DFT results

[RPBE on r2SCAN geometries] titanium carbosilicide (space group No. 194), vanadium diffusing interstitially: local magnetic moment on V in the most stable configuration = 0 μ_B